{"compound": "tetragonal F6K2NaNi", "space_group": "I4/mmm", "method": "r²SCAN+U shifted to the HSE06 gap", "birefringence at long wavelengths": 0.079, "birefringence at 589 nm": 0.086}
{"compound": "tetragonal AgCs2F6", "space_group": "I4/mmm", "method": "r²SCAN shifted to the HSE06 gap", "birefringence at long wavelengths": 0.041, "birefringence at 589 nm": 0.093, "onset of direct absorption at 1 per μm [eV]": 2.51}